Calculated properties

## ZnRh₅Ca₂B₂ (P4/mbm)
r2SCAN results
absolute value of eQV_zz/h at the zinc nucleus: 2.60 MHz
highest Zn NQR frequency: 0.779 MHz
principal EFG component Vzz at the B site: 0.28 ×10²¹ V/m²
asymmetry parameter of the electric field gradient at B: 0.42
absolute value of eQV_zz/h at the boron nucleus: 0.270 MHz
highest B NQR frequency: 0.139 MHz

## MgBaP₂O₇ (P2₁/c)
r2SCAN results
absolute value of eQV_zz/h at the magnesium nucleus: 5.25 MHz
highest Mg NQR frequency: 1.40 MHz